Computed values

La2NbO5 (Pnma) / DFT-HSE06 / max abs(m) in Nb atomic spheres: 0.31 μB
Li2Co(CO3)2 (P21/c) / DFT-HSE06 / max abs(m) in Co atomic spheres: 2.61 μB